trigonal CaH<sub>2</sub>S<sub>2</sub> [P-3m1, no. 164] (ion: Ca, by: vacancy, directions: 1) was studied in r2SCAN (on a learned potential's structures, which DFT didn't relax again where its forces were small, with any size correction from that potential's own relaxations), where its migration barrier for vacancy-mediated Ca diffusion equals 0.63 eV.

KBaCa2Sb2F [Cmcm] (ion: Ca, by: vacancy, directions: 1) was studied in r2SCAN (on a learned potential's structures, which DFT didn't relax again where its forces were small, with any size correction from that potential's own relaxations), where its migration barrier for vacancy-mediated Ca diffusion equals 0.32 eV.